Calculated properties

We ran LDA on wurtzite-structure AlN containing 16.7 at.% zinc and 16.7 at.% silicon relative to total cations ((0001) film at -3% biaxial strain, one quasi-random Al32Zn8Si8N48 cell, uniform polarization reversal through the layered hexagonal structure) (remark: not checked against measurements) and found that its switching barrier Eb is 682.8 meV per formula unit, its ΔE(reversed − initial), same dopant site occupancy is 0.6 meV per formula unit and its Ps = ΔP/2 along the c axis is 154.8 μC/cm².